Simulation summary

When an In atom (neighbours O at 2.06, 2.18, 2.25 and 2.32 Å; H at 1.72 Å; nearest metal Zn at 3.11 Å; 1.72 Å from the defect) at interstitial H (charge -1; as H on metal; nearest metals In at 1.7 Å, Zn at 3.2 Å, Ga at 3.4 Å, Ga at 3.7 Å and Zn at 3.8 Å) in low-density amorphous InGaZnO4 (4.75 g/cm³) is calculated with r2SCAN ΔSCF (remark: not checked against measurements; a learned potential made the glass; usually not the lowest form at this charge; without the cell's charged background, about 0.2 eV higher per unit of positive charge), the core-level In 3d binding-energy shift (relative to its element's mean in the defect-free film) is -0.45 eV.